{"formula": "NaGdMo2O8", "sg": "I-4", "xc": "r2SCAN", "Mo–O nearest-neighbor distance [Å]": 1.78, "Gd–O nearest-neighbor distance [Å]": 2.40, "Na–O nearest-neighbor distance [Å]": 2.47}
{"formula": "ScTi3As2", "sg": "I4mm", "xc": "r2SCAN", "nearest-neighbour Ti–Ti distance [Å]": 2.65, "Sc–As nearest-neighbor distance [Å]": 2.67, "Ti–As nearest-neighbor distance [Å]": 2.68}
{"formula": "Pb2HfTiO6", "sg": "I4mm", "xc": "r2SCAN", "Ti–O nearest-neighbor distance [Å]": 1.82, "Hf–O nearest-neighbor distance [Å]": 1.94, "Pb–O nearest-neighbor distance [Å]": 2.55}
{"formula": "Zr3Ta", "sg": "Pmmn", "xc": "r2SCAN", "nearest-neighbour Zr–Zr distance [Å]": 2.98, "Zr–Ta nearest-neighbor distance [Å]": 3.00}
{"formula": "Sc2Cu4Be3", "sg": "Fmmm", "xc": "r2SCAN", "nearest-neighbour Be–Be distance [Å]": 2.30, "Cu–Be nearest-neighbor distance [Å]": 2.37, "Sc–Cu nearest-neighbor distance [Å]": 2.70}
{"formula": "BaAu3Zn2", "sg": "Cmcm", "xc": "r2SCAN", "Au–Zn nearest-neighbor distance [Å]": 2.59, "Ba–Au nearest-neighbor distance [Å]": 3.41}
{"formula": "Ti2Ni3Rh3", "sg": "Pmmm", "xc": "r2SCAN", "nearest-neighbour Ni–Ni distance [Å]": 2.57, "Ni–Rh nearest-neighbor distance [Å]": 2.59, "Ti–Rh nearest-neighbor distance [Å]": 2.59}
{"formula": "Cs3PaSe4", "sg": "Cmmm", "xc": "r2SCAN+rVV10", "Pa–Se nearest-neighbor distance [Å]": 2.67, "Cs–Se nearest-neighbor distance [Å]": 3.44}
{"formula": "Zr3Cu4Si2", "sg": "P-62m", "xc": "r2SCAN", "Cu–Si nearest-neighbor distance [Å]": 2.43, "nearest-neighbour Cu–Cu distance [Å]": 2.53, "Zr–Cu nearest-neighbor distance [Å]": 2.60}
{"formula": "RbAgPuTeSe2", "sg": "P21/m", "xc": "r2SCAN+rVV10", "Ag–Se nearest-neighbor distance [Å]": 2.69, "Ag–Te nearest-neighbor distance [Å]": 2.82, "Pu–Se nearest-neighbor distance [Å]": 2.84, "Rb–Se nearest-neighbor distance [Å]": 3.44}
{"formula": "Ba2Ce3O8", "sg": "C2/m", "xc": "r2SCAN", "Ce–O nearest-neighbor distance [Å]": 2.21, "Ba–O nearest-neighbor distance [Å]": 2.65}
{"formula": "LiPaSnS4", "sg": "Imma", "xc": "r2SCAN+rVV10", "Li–S nearest-neighbor distance [Å]": 2.54, "Pa–S nearest-neighbor distance [Å]": 2.58, "Sn–S nearest-neighbor distance [Å]": 2.83}
{"formula": "C16H20N2O", "sg": "C2", "xc": "r2SCAN+rVV10", "H–N nearest-neighbor distance [Å]": 1.01, "C–H nearest-neighbor distance [Å]": 1.08, "C–O nearest-neighbor distance [Å]": 1.24, "C–N nearest-neighbor distance [Å]": 1.34, "nearest-neighbour C–C distance [Å]": 1.38}
{"formula": "Ca3Cu3Al8", "sg": "C2/m", "xc": "r2SCAN", "Cu–Al nearest-neighbor distance [Å]": 2.50, "Ca–Al nearest-neighbor distance [Å]": 2.99}
{"formula": "SrCa2Fe6As6", "sg": "C2/m", "xc": "r2SCAN", "Fe–As nearest-neighbor distance [Å]": 2.42, "Ca–As nearest-neighbor distance [Å]": 3.18, "Sr–As nearest-neighbor distance [Å]": 3.20}
{"formula": "ZnIn5", "sg": "Cmmm", "xc": "r2SCAN", "Zn–In nearest-neighbor distance [Å]": 2.85, "nearest-neighbour In–In distance [Å]": 3.22}
{"formula": "HfFe2Pd8", "sg": "C2/m", "xc": "r2SCAN", "Fe–Pd nearest-neighbor distance [Å]": 2.60, "Hf–Pd nearest-neighbor distance [Å]": 2.72}
{"formula": "Ti3V3Sb2", "sg": "R32", "xc": "r2SCAN", "Ti–V nearest-neighbor distance [Å]": 2.54, "V–Sb nearest-neighbor distance [Å]": 2.83}
{"formula": "NaTaSb2O8", "sg": "Cmmm", "xc": "r2SCAN", "Ta–O nearest-neighbor distance [Å]": 1.94, "Sb–O nearest-neighbor distance [Å]": 1.95, "Na–O nearest-neighbor distance [Å]": 2.19}
{"formula": "Zr2FeGa3", "sg": "P63/mmc", "xc": "r2SCAN", "Fe–Ga nearest-neighbor distance [Å]": 2.59, "nearest-neighbour Ga–Ga distance [Å]": 2.59, "Zr–Ga nearest-neighbor distance [Å]": 2.99}
{"formula": "GaAl2SnSe6", "sg": "C2/c", "xc": "r2SCAN+rVV10", "Al–Se nearest-neighbor distance [Å]": 2.32, "Ga–Se nearest-neighbor distance [Å]": 2.41, "Sn–Se nearest-neighbor distance [Å]": 2.77}
{"formula": "Tm5Pt3", "sg": "P63/mcm", "xc": "r2SCAN", "Tm–Pt nearest-neighbor distance [Å]": 2.87}
{"formula": "BaAuGa2", "sg": "Cmcm", "xc": "r2SCAN", "Au–Ga nearest-neighbor distance [Å]": 2.65, "Ba–Au nearest-neighbor distance [Å]": 3.44}
{"formula": "K3Mn2InCl9", "sg": "P-3m1", "xc": "r2SCAN+U+rVV10", "Mn–Cl nearest-neighbor distance [Å]": 2.48, "In–Cl nearest-neighbor distance [Å]": 2.67, "K–Cl nearest-neighbor distance [Å]": 3.55}
{"formula": "K2DyHoO4", "sg": "P2/m", "xc": "r2SCAN", "Ho–O nearest-neighbor distance [Å]": 2.29, "Dy–O nearest-neighbor distance [Å]": 2.30, "K–O nearest-neighbor distance [Å]": 2.78}
{"formula": "LaAuN", "sg": "P4/nmm", "xc": "r2SCAN", "Au–N nearest-neighbor distance [Å]": 2.36, "La–N nearest-neighbor distance [Å]": 2.42}
{"formula": "Ba2Ag2NpS5", "sg": "C2/m", "xc": "r2SCAN+rVV10", "Ag–S nearest-neighbor distance [Å]": 2.50, "Np–S nearest-neighbor distance [Å]": 2.67, "Ba–S nearest-neighbor distance [Å]": 3.11}
{"formula": "Sr2Ir5Si4", "sg": "Fmmm", "xc": "r2SCAN", "Ir–Si nearest-neighbor distance [Å]": 2.38, "Sr–Si nearest-neighbor distance [Å]": 3.29}
{"formula": "MgCoIn4", "sg": "Pmma", "xc": "r2SCAN", "Co–In nearest-neighbor distance [Å]": 2.57, "Mg–Co nearest-neighbor distance [Å]": 2.66}
{"formula": "Rb2LaGdO4", "sg": "P-3m1", "xc": "r2SCAN", "Gd–O nearest-neighbor distance [Å]": 2.38, "La–O nearest-neighbor distance [Å]": 2.44, "Rb–O nearest-neighbor distance [Å]": 2.96}
{"formula": "C14H8Br2", "sg": "C2/c", "xc": "r2SCAN+rVV10", "C–H nearest-neighbor distance [Å]": 1.08, "nearest-neighbour C–C distance [Å]": 1.36, "C–Br nearest-neighbor distance [Å]": 1.89}
{"formula": "Y2Co2In", "sg": "C2/c", "xc": "r2SCAN", "nearest-neighbour Co–Co distance [Å]": 2.19, "Co–In nearest-neighbor distance [Å]": 2.71, "Y–Co nearest-neighbor distance [Å]": 2.94}